Calculated properties

compound & symmetry & case & theory & workfunction [eV] \\
\hline
Pr3Mo2N6 & I4/mmm, no. 139 & (110) surface plane & DFT (r2SCAN) & 3.98 \\
RhZn & Pm-3m & (110) surface & DFT (r2SCAN) & 4.84 \\
Ti5Te4 & I4/m, no. 87 & (110) surface plane & r²SCAN+rVV10 & 3.96 \\
Ti5ON4 & Immm, no. 71 & (010) surface plane & DFT (r2SCAN) & 2.61 \\